Computed values

At the OFR2 level, the As_Co defect in L21 TaCo2Al (1/16 substitution) shows a near-Fermi-level density of states (DOS, window half-width ≈ 0.4 eV) of 0.357 states/eV per atom, a spin polarization near EF of 15.38 %, a cell spin magnetic moment of 16 μ_B and a maximum local spin moment of 1.168 μ_B.

At the hybrid DFT (HSE06) level, Si2C (disilicon carbide) (No. 141) shows a near-Fermi-level density of states (DOS, window half-width ≈ 0.4 eV) of 0.091 states/eV per atom.

According to hybrid DFT (HSE06), a neutral Cu interstitial in TiCuSb (I4/mmm) (30-atom cell) has a near-Fermi-level density of states (DOS, window half-width ≈ 0.4 eV) of 0.450 states/eV per atom.

According to hybrid DFT (HSE06), the C_N defect in CaRuBN (No. 129) (1/8 substitution) has a near-Fermi-level density of states (DOS, window half-width ≈ 0.4 eV) of 0.396 states/eV per atom.

According to hybrid DFT (HSE06), the V_Al (q = 0) defect (site 3 of 3) in La2AgCu3Al4 (No. 115) (30-atom supercell) has a near-Fermi-level density of states (DOS, window half-width ≈ 0.4 eV) of 0.508 states/eV per atom.

At the r²SCAN+SOC level, ordered Hf0.5Ti0.5TaGe (No. 107) shows a near-Fermi-level density of states (DOS, window half-width ≈ 0.4 eV) of 0.497 states/eV per atom.

At the DFT (r2SCAN) level, Au3Ag8 (No. 12) shows a near-Fermi-level density of states (DOS, window half-width ≈ 0.4 eV) of 0.251 states/eV per atom.

According to HSE12, the Ca_Sn defect in L12 Ni3Sn (1/8 substitution) has a near-Fermi-level density of states (DOS, window half-width ≈ 0.4 eV) of 0.459 states/eV per atom.

At the DFT-PBEsol level, the As_Se defect (site 2 of 2) in ordered In2S1.5Se1.5 (No. 5) (1/9 substitution) shows a near-Fermi-level density of states (DOS, window half-width ≈ 0.4 eV) of 0.303 states/eV per atom.

According to DFT (LDA), the Ni_Pt defect in CoPtGe4 (No. 166) (1/4 substitution) has a near-Fermi-level density of states (DOS, window half-width ≈ 0.4 eV) of 0.359 states/eV per atom.

At the DFT-PBEsol level, CrZn8 (I4/mmm) shows a near-Fermi-level density of states (DOS, window half-width ≈ 0.4 eV) of 0.333 states/eV per atom, a spin polarization near EF of 3.22 % and a maximum local spin moment of 2.947 μ_B.

According to DFT (r2SCAN), Ta4CoSi (No. 124) has a near-Fermi-level density of states (DOS, window half-width ≈ 0.4 eV) of 0.701 states/eV per atom.

At the DFT-PBEsol level, the Pd_Ag defect in La2AgCu3 (No. 69) (1/6 substitution) shows a near-Fermi-level density of states (DOS, window half-width ≈ 0.4 eV) of 0.659 states/eV per atom.

At the hybrid DFT (HSE06) level, LaVO3 (lanthanum vanadite) (No. 167) (remark: not the ground state) shows a near-Fermi-level density of states (DOS, window half-width ≈ 0.4 eV) of 0.001 states/eV per atom and a maximum local spin moment of 1.631 μ_B. As measured, LaVO3 (phase not stated) has an ordered moment of 1.3 μB (for V, C-type antiferromagnetic phase, approximate).

According to DFT (r2SCAN), Ta4PtNi (No. 124) has a near-Fermi-level density of states (DOS, window half-width ≈ 0.4 eV) of 0.808 states/eV per atom.

According to LAK, the V_C (q = 0) defect in SrHfB2C2 (No. 164) (24-atom supercell) has a near-Fermi-level density of states (DOS, window half-width ≈ 0.4 eV) of 0.260 states/eV per atom.

According to DFT (LDA), the V_Li (q = 0) defect in Li3SrNb4O12 (No. 204) (40-atom supercell) has a near-Fermi-level density of states (DOS, window half-width ≈ 0.4 eV) of 0.113 states/eV per atom.

According to DFT (LDA), ordered Ge3.5Si1.5C2 (No. 8) has a near-Fermi-level density of states (DOS, window half-width ≈ 0.4 eV) of 0.155 states/eV per atom.

At the r²SCAN+rVV10 level, the V_Hf (q = 0) defect (site 1 of 3) in MgHf3Pd4 (No. 123) (32-atom supercell) shows a near-Fermi-level density of states (DOS, window half-width ≈ 0.4 eV) of 0.622 states/eV per atom.

According to MS0, Sc4Sb3Se (No. 65) has a near-Fermi-level density of states (DOS, window half-width ≈ 0.4 eV) of 0.308 states/eV per atom.

At the r²SCAN+D3(BJ) level, Pt2CuAl (No. 123) shows a near-Fermi-level density of states (DOS, window half-width ≈ 0.4 eV) of 0.205 states/eV per atom.

At the DFT (r2SCAN) level, Rh3Sn (No. 194) shows a near-Fermi-level density of states (DOS, window half-width ≈ 0.4 eV) of 0.812 states/eV per atom.

At the DFT-PBEsol level, Co3Sn2Se2 (No. 166) shows a near-Fermi-level density of states (DOS, window half-width ≈ 0.4 eV) of 0.645 states/eV per atom, a spin polarization near EF of 7.90 % and a maximum local spin moment of 0.290 μ_B.

According to DFT-PBEsol, the Nb_V (q = 0) defect in NbVC (No. 12) (36-atom supercell) has a near-Fermi-level density of states (DOS, window half-width ≈ 0.4 eV) of 0.596 states/eV per atom.

At the hybrid DFT (HSE06) level, the S_P defect (site 2 of 2) in ZrP (zirconium monophosphide) (No. 160) (1/14 substitution) shows a near-Fermi-level density of states (DOS, window half-width ≈ 0.4 eV) of 0.247 states/eV per atom.

According to MS1, the V_N (q = 0) defect (next to 3 Mg, 2 Ta and 1 Ti) in Mg4Ta3TiN8 (No. 166) (32-atom supercell) has a near-Fermi-level density of states (DOS, window half-width ≈ 0.4 eV) of 0.266 states/eV per atom.

According to DFT (r2SCAN), the F_O defect in Zr5Pb3O (No. 193) (1/4 substitution) has a near-Fermi-level density of states (DOS, window half-width ≈ 0.4 eV) of 0.527 states/eV per atom.

At the hybrid DFT (HSE06) level, the V_Mn (q = 0) defect (next to 10 Mn and 2 Si) in Mn5Si (No. 189) (36-atom supercell) shows a near-Fermi-level density of states (DOS, window half-width ≈ 0.4 eV) of 0.545 states/eV per atom.

According to DFT (r2SCAN), the Sn_S defect in famatinite Cu3SbS4 (x_Sn = 25%) has a near-Fermi-level density of states (DOS, window half-width ≈ 0.4 eV) of 0.353 states/eV per atom.

According to DFT (r2SCAN), the Mo_Nb defect (site 1 of 2) in Hf2Nb3C5 (No. 12) (1/9 substitution) has a near-Fermi-level density of states (DOS, window half-width ≈ 0.4 eV) of 0.270 states/eV per atom.

At the rev-vdW-DF2 level, NiCu2Al (No. 139) shows a near-Fermi-level density of states (DOS, window half-width ≈ 0.4 eV) of 0.427 states/eV per atom.

At the hybrid DFT (HSE06) level, the Mo_Cu defect in orthorhombic copper germanium selenide (x_Mo = 10%) shows a near-Fermi-level density of states (DOS, window half-width ≈ 0.4 eV) of 0.109 states/eV per atom.